{"compound": "near-interfacial V_O in an amorphous HfO₂/In₂O₃ bilayer, both layers amorphous", "system": "within a-In₂O₃, 6.5 Å beyond interface 2, first shell of 4 In", "method": "HSE06", "remark": "one site in one model; one charge is only metastable; the glass itself may hold the carrier; not converged with the cell's size; a lower structure may be missing; this method missed its lab check; includes rebonding", "vertical charge transition level above the VBM of amorphous In₂O₃ (charge +1 → +2) [eV]": 1.28, "reorganization energy in the final charge state, q = +1 → +2 [eV]": 1.58, "mass-weighted displacement ΔQ between charge states +2 and +1 [amu^½ Å]": 23.2}